Ag2In in C2/c; DFT (r2SCAN); Re(ε) at 633 nm -15; imaginary permittivity ε″ at 633 nm 15
Sc3Zn2Sn in Cmmm; DFT (r2SCAN); first-neighbor distance r(Sc–Zn) 2.82 Å; first-neighbor distance r(Sc–Sn) 2.95 Å
LaAg2CuF8 in P-1; r2SCAN+U; mean Bader atomic volume of silver 17.3 Å^3; mean Bader atomic volume of lanthanum 17.7 Å^3; mean Bader atomic volume of copper 11.5 Å^3; mean Bader atomic volume of fluorine 13.7 Å^3
RbPuSe4 in P4/nbm; r2SCAN+rVV10; electron effective mass 6.10 m_e
CsFePuCl6 in C2; r2SCAN+U; μ_0M_s 0.037 T
CuZnF4 in Cmmm; r2SCAN+U; unsigned quadrupole coupling constant (QCC) of Zn 14.1 MHz; highest zero-field quadrupole resonance frequency of the Zn nuclei 3.91 MHz
Fr2LiSbCl6 in Fm-3m; hybrid DFT (HSE06); calculated direct band gap 4.14 eV; calculated Eg^SOC 3.55 eV; calculated smallest same-k valence-to-conduction gap with SOC 4.05 eV
Rh2PdZn9 in P4/mmm; DFT (r2SCAN); g(EF) 0.35 per eV per atom
C22H26Br2CuN2O4 in P-1; r2SCAN+rVV10; EFG Vzz (N) 8.76 ×10²¹ V/m²; EFG asymmetry parameter η at the N site 0.64; unsigned quadrupole coupling constant (QCC) of N 4.33 MHz; highest zero-field quadrupole resonance frequency of the N nuclei 3.94 MHz; EFG Vzz (Cu) -4.52 ×10²¹ V/m²; EFG asymmetry parameter η at the Cu site 0.77
Mg4RuIrSn2 in P-6m2; DFT (r2SCAN); ε″ (interband, 0.5 eV) 28; ε″ (interband, 0.75 eV) 27; ε″ (interband, 1 eV) 19; ε″ (interband, 1.25 eV) 17; ε″ (interband, 1.5 eV) 12; ε″ (interband, 2 eV) 12
KB4O6F in Cc; DFT (r2SCAN); first-neighbor distance r(B–O) 1.34 Å; first-neighbor distance r(B–F) 1.43 Å; first-neighbor distance r(K–O) 2.59 Å
CaUGe2O7 in C2; r2SCAN+U; valence-band hole effective mass at an angle of 3° to c 11 m_e; hole effective mass along [010] 46 m_e
LiRuBr6 in C2/m; r2SCAN+rVV10; distance to the convex hull 43 meV/atom; crystal binding energy relative to isolated atoms 2.76 eV atom⁻¹; volumetric mass density 4.58 g/cc
SrIrAl2 in Cmcm; DFT (r2SCAN); worst-axis ρ0λ 69.1 ×10⁻¹⁶ Ω m²
CrRu5Si4 in P4/mmm, 99Ru Mössbauer spectroscopy; DFT (r2SCAN); average Mössbauer isomer shift (IS) referenced to ruthenium metal -0.37 mm/s
ScHfNiRh in F-43m; DFT (r2SCAN); 450 nm reflectance 33 %; 550 nm reflectance 36 %; 633 nm reflectance 45 %; 650 nm reflectance 46 %
BaSr2CaPt in P4/mmm; DFT (r2SCAN); unscreened Drude plasma frequency ħω_p 2.61 eV; smallest principal value of unscreened ħω_p 2.46 eV; position of the lowest plasmon resonance 7.16 eV; localized surface plasmon resonance quality factor −ε1/ε2 at 633 nm 0.30; solar absorptance of an opaque sample 46 %; visible light transmission (VLT) through a 10 nm film 43 %
Cd3Tl2Sb3 in C2/m; r2SCAN+rVV10 shifted to the HSE06 gap; calculated absorption onset relative to the band gap 0.25 eV; lowest photon energy with direct absorption coefficient α_dir ≥ 10 μm⁻¹ 1.10 eV; optical absorption coefficient for vertical transitions at a wavelength of 589 nm 62 per μm; limiting efficiency of a 0.5-micrometre-thick solar cell based on the direct absorption spectrum 8.4 %
GdMoN3 in C2/c; r2SCAN shifted to the HSE06 gap; lowest photon energy with direct absorption coefficient α_dir ≥ 1 μm⁻¹ 3.20 eV; calculated absorption onset relative to the band gap 0.26 eV; lowest photon energy with direct absorption coefficient α_dir ≥ 10 μm⁻¹ 3.32 eV; optical absorption coefficient for vertical transitions at a wavelength of 589 nm 0.00 per μm; limiting efficiency of a 0.5-micrometre-thick solar cell based on the direct absorption spectrum 2.6 %
BaPd2PtAs2 in I4/mmm; DFT (r2SCAN); first-neighbor distance r(Pt–As) 2.35 Å; first-neighbor distance r(Pd–As) 2.49 Å; first-neighbor distance r(Ba–Pt) 3.27 Å
AgAu2SnTe4 in I-42m; r2SCAN+rVV10; 450 nm reflectance 32 %; 550 nm reflectance 27 %; 633 nm reflectance 25 %; 650 nm reflectance 26 %
Sr2P7Cl in C2/c; r2SCAN+rVV10; hole mass 17° off the bc-plane normal 1.9 m_e; hole effective mass along [010] 4.8 m_e; valence-band hole effective mass at an angle of 17° to c 5.3 m_e
C16H11Cl2NO4 in P-1; r2SCAN+rVV10; m*h,a 4.1 m_e
BaBi2B4O10 in P21/c; DFT (r2SCAN); second-order elastic constant C46 0.7 GPa